Calculated properties

rhombohedral zinc silicon arsenide (ZnSiAs₂) [R3m] | r²SCAN | mean phonon frequency (Zn) 160 cm-1 | mean phonon frequency (Si) 304 cm-1 | mean phonon frequency (As) 174 cm-1
half-Heusler LiInSn [F-43m], electrons | r²SCAN + spin-orbit coupling (remark: The undoped crystal's own electrons and holes change the coefficient by 10 μV/K or more up to 10²⁰ per cm³ at 300 K, up to 10²⁰ at 600 K and up to 10²⁰ at 900 K, and the second set's often at heavier doping and lower temperature too. Those values hang on the overlap, and on giving electrons and holes the same relaxation time. r2SCAN can close a real gap. HSE06 gives these bands no gap) | Seebeck coefficient at 300 K (doping 1e+18 per cm³) -20 μV/K | Seebeck coefficient at 300 K (doping 1e+19 per cm³) -21 μV/K | Seebeck coefficient at 300 K (doping 1e+20 per cm³) -29 μV/K | Seebeck coefficient at 300 K (doping 1e+21 per cm³) -32 μV/K